Simulation summary

Compound	Space group	Case	Functional	Remark	Result
Ca$_2$SnO$_4$	No. 55	Gd substitutional on Ca, 1 in 8	r2SCAN	doubtful	total spin moment per cell 6.985 μ_B; largest local magnetic moment (spin contribution) 6.755 μ_B
alpha-PbO2-type SnO$_2$	-	Be substitutional on Sn, 1 in 8	r²SCAN+rVV10	-	total spin moment per cell 2 μ_B; largest local magnetic moment (spin contribution) 0.693 μ_B
monoclinic CaGe$_2$O$_5$	-	B substitutional on Ge (4-fold site), 1 in 8	r²SCAN+D3(BJ)	-	total spin moment per cell 1 μ_B; largest local magnetic moment (spin contribution) 0.382 μ_B
Rb$_2$FeSe$_2$O$_6$	No. 166	Cu substitutional on Fe, 1 in 4	r²SCAN+rVV10	-	total spin moment per cell 13 μ_B; largest local magnetic moment (spin contribution) 3.729 μ_B
NiO	No. 166	vanadium substitutional on Ni, 1 in 26	AK13	-	total spin moment per cell 1.006 μ_B; largest local magnetic moment (spin contribution) 2.470 μ_B
Na$_2$NiVF$_7$	No. 74	neutral vacant Na site (site 1 of 2), 44-atom cell	r2SCAN	not the ground state	total spin moment per cell 15 μ_B; largest local magnetic moment (spin contribution) 1.750 μ_B
LuVO$_4$	No. 15	Fe substitutional on vanadium, 1 in 4	r2SCAN	-	total spin moment per cell 3 μ_B; largest local magnetic moment (spin contribution) 2.198 μ_B
LiCa4B3N6	Im-3m	neutral B vacancy, 28-atom cell	r2SCAN	-	total spin moment per cell 1 μ_B; largest local magnetic moment (spin contribution) 0.322 μ_B
BaSi$_2$	No. 212	Be substitutional on Si, 6.25% Be	r2SCAN	doubtful: the moment doesn't fit the electron count, so bands are partly filled on this k-mesh	total spin moment per cell 0.889 μ_B; largest local magnetic moment (spin contribution) 0.161 μ_B
CsSrF3	Pm-3m	O substituting for F, 1 in 21	r2SCAN	-	total spin moment per cell 1 μ_B; largest local magnetic moment (spin contribution) 0.925 μ_B
orthorhombic ZnSiN$_2$	-	Ni substitutional on Si, 1 in 8	PBEsol+SOC	-	total spin moment per cell 1.999 μ_B; largest local magnetic moment (spin contribution) 1.091 μ_B; maximum absolute local orbital moment 0.049 μ_B
AlBNP	No. 160	neutral vacant B site, 64-atom cell	rVV10	doubtful: the moment doesn't fit the electron count, so bands are partly filled on this k-mesh	total spin moment per cell 0.556 μ_B; largest local magnetic moment (spin contribution) 0.059 μ_B
rhombohedral perovskite KNbO$_3$	-	Eu substitutional on K, 1 in 9	r2SCAN	doubtful	total spin moment per cell 6.445 μ_B; largest local magnetic moment (spin contribution) 6.356 μ_B
MgZrTa$_2$O$_8$	No. 3	N substitutional on O (site 2 of 4), 1 in 16	r2SCAN	-	total spin moment per cell 1 μ_B
BaNiSe2O8	R-3	Br substituting for O (3-fold site), 1 in 32	r²SCAN+rVV10	-	total spin moment per cell 9 μ_B; largest local magnetic moment (spin contribution) 1.715 μ_B
ZrSnS$_4$	No. 31	Mo substitutional on Sn, 1 in 4	SCAN+rVV10	doubtful	total spin moment per cell 0.223 μ_B; largest local magnetic moment (spin contribution) 0.220 μ_B
Ti5Pt4NiGe5	Cm	neutral Ti vacancy (site 3 of 5), 45-atom cell	PBEsol	doubtful	total spin moment per cell 0.339 μ_B; largest local magnetic moment (spin contribution) 0.038 μ_B
8H-SiC	P63mc	Mn substituting for Si (site 2 of 4), 3.12% Mn	WC	-	total spin moment per cell 3 μ_B; largest local magnetic moment (spin contribution) 2.827 μ_B
rhombohedral BiFeO3	R3c	In substituting for Fe, 1 in 8	rMS-RPBEl	-	total spin moment per cell 5 μ_B; largest local magnetic moment (spin contribution) 3.960 μ_B
ordered In$_{0.25}$Ga$_{0.5}$Al$_{0.25}$As	No. 25	Fe substitutional on Ga (site 1 of 2), 1 in 8	r²SCAN+rVV10	-	total spin moment per cell 5 μ_B; largest local magnetic moment (spin contribution) 3.596 μ_B
akimotoite (MgSiO$_3$)	-	Au substitutional on Si, 1 in 8	TASK	-	total spin moment per cell 0.997 μ_B; largest local magnetic moment (spin contribution) 0.390 μ_B
Sr$_2$P$_2$O$_7$	No. 12	Sn substitutional on P, 25% Sn	PBEsol	-	total spin moment per cell 1 μ_B; largest local magnetic moment (spin contribution) 0.158 μ_B
TaRuFeAl	F-43m	Mn substituting for Fe, 1 in 8	PBEsol	doubtful	total spin moment per cell 0.333 μ_B; largest local magnetic moment (spin contribution) 0.217 μ_B
ordered Sc$_{0.25}$In$_{0.25}$Al$_{0.5}$N	No. 25	Zn substitutional on Al (site 1 of 2), 1 in 8	MVS	doubtful	total spin moment per cell 0.479 μ_B; largest local magnetic moment (spin contribution) 0.065 μ_B